{"compound": "Fe2Pd6Ag", "space_group": "C2/m", "system": "(100) surface plane, film thickness 8.1 Å", "method": "EAM (force field)", "surface energy σ [J m-2]": 1.8}
{"compound": "Ti3Ga", "space_group": "Pm-3m", "system": "(111) surface, 6.9 Å film", "method": "HISS", "remark": "doubtful: it includes the strain energy of another functional's geometry", "surface energy σ [J m-2]": 2.2}
{"compound": "Ga3AlP2Sb2", "space_group": "R3m", "system": "(11-20) surface plane, film thickness 10.2 Å", "method": "r2SCAN meta-GGA", "surface energy σ [J m-2]": 0.6}
{"compound": "Hf3ZrIn3", "space_group": "P63/m", "system": "(0001) surface, 10.0 Å film", "method": "HSE06 hybrid DFT", "remark": "doubtful: it includes the strain energy of another functional's geometry", "surface energy σ [J m-2]": 1.3}
{"compound": "CaMg5Ag2", "space_group": "Immm", "system": "(010) surface plane, film thickness 8.7 Å", "method": "HSE06 hybrid DFT", "remark": "doubtful: it includes the strain energy of another functional's geometry", "surface energy σ [J m-2]": 0.7}
{"compound": "ScZr2N3", "space_group": "P-3m1", "system": "(10-10) surface plane, film thickness 11.1 Å", "method": "optB86b-vdW", "remark": "doubtful: it includes the strain energy of another functional's geometry", "surface energy σ [J m-2]": 3.4}
{"compound": "KFeAgF6", "space_group": "C2", "system": "(100) surface plane, film thickness 11.8 Å", "method": "DFT (PBEsol)", "surface energy σ [J m-2]": 0.3}
{"compound": "Hf5Ga", "space_group": "Cmmm", "system": "(010) surface plane, film thickness 19.6 Å", "method": "r2SCAN+SOC", "remark": "doubtful: it includes the strain energy of another functional's geometry", "surface energy σ [J m-2]": 2.1}
{"compound": "CoB (cobalt monoboride)", "space_group": "I4_1/amd", "system": "(110) surface plane, film thickness 6.2 Å", "method": "DFT (PBEsol)", "surface energy σ [J m-2]": 2.5}
{"compound": "GaAl4PAs4", "space_group": "Imm2", "system": "(010) surface plane, film thickness 10.0 Å", "method": "DFT-LDA", "remark": "doubtful: it includes the strain energy of another functional's geometry", "surface energy σ [J m-2]": 0.9}
{"compound": "Pb4SnTe5", "space_group": "I4/mmm", "system": "(100) surface plane, film thickness 4.5 Å", "method": "r2SCAN meta-GGA", "surface energy σ [J m-2]": 0.2}
{"compound": "Pd7InGe2", "space_group": "I4/mmm", "system": "(100) surface, 8.0 Å film", "method": "PET-OMAD-S (machine-learned potential)", "surface energy σ [J m-2]": 1.5}
{"compound": "Hf2TaC2N", "space_group": "P3m1", "system": "(11-20) surface, 6.4 Å film", "method": "MACE-MPA-0 (machine-learned potential)", "surface energy σ [J m-2]": 2.8}
{"compound": "Mg2PdAu8", "space_group": "C2/m", "system": "(001) surface plane, film thickness 6.2 Å", "method": "r2SCAN meta-GGA", "surface energy σ [J m-2]": 1.1}
{"compound": "MgHg2Zn2Te5", "space_group": "R3m", "system": "(11-20) surface, 6.7 Å film", "method": "MS0", "remark": "doubtful: it includes the strain energy of another functional's geometry", "surface energy σ [J m-2]": 0.3}
{"compound": "LaAu", "space_group": "Pnma", "system": "(001) surface plane, film thickness 8.9 Å", "method": "DFT (PBEsol)", "surface energy σ [J m-2]": 1.1}
{"compound": "CsNaPH", "space_group": "P3m1", "system": "(11-20) surface plane, film thickness 20.3 Å", "method": "r2SCAN meta-GGA", "surface energy σ [J m-2]": 0.4}
{"compound": "Ag2BiSbSe4", "space_group": "Imma", "system": "(110) surface plane, film thickness 5.7 Å", "method": "HSE06 hybrid DFT", "surface energy σ [J m-2]": 0.1}
{"compound": "V3Al", "space_group": "P4/mmm", "system": "(110) surface plane, film thickness 4.3 Å", "method": "SOGGA", "remark": "doubtful: it includes the strain energy of another functional's geometry", "surface energy σ [J m-2]": 2.5}
{"compound": "CaPd4Sn2", "space_group": "I4/mcm", "system": "(101) surface, 14.5 Å film", "method": "PET-OMat-S (machine-learned potential)", "surface energy σ [J m-2]": 1.0}
{"compound": "MgW4Ir5", "space_group": "P4/mmm", "system": "(110) surface, 5.9 Å film", "method": "rev-vdW-DF2", "remark": "doubtful: it includes the strain energy of another functional's geometry", "surface energy σ [J m-2]": 3.4}
{"compound": "Bi2O2Se (bismuth oxyselenide)", "space_group": "C2/c", "system": "(100) surface plane, film thickness 4.1 Å", "method": "DFT (PBEsol)", "surface energy σ [J m-2]": 0.2}
{"compound": "LiSbS", "space_group": "P2_1/m", "system": "(100) surface plane, film thickness 8.8 Å", "method": "PET-OMAD-S (machine-learned potential)", "surface energy σ [J m-2]": 0.3}
{"compound": "HfTi5In6", "space_group": "Immm", "system": "(001) surface plane, film thickness 6.3 Å", "method": "HSE06 hybrid DFT", "remark": "doubtful: it includes the strain energy of another functional's geometry", "surface energy σ [J m-2]": 1.5}